Calculated properties

Within GGA-PBE, a neutral P vacancy (V_P) (site 4 of 4) in monoclinic Al6P4AsSb [Cm] (36-atom cell) (remark: doubtful) is found to have a net spin magnetic moment per cell of 0.333 μ_B and a maximum local spin moment of 0.109 μ_B.